Simulation summary

When tetragonal Ti2KCP (#99) is calculated with PBEsol, the lowest zone-center optical phonon frequency (negative if imaginary) is 84.76 cm^-1.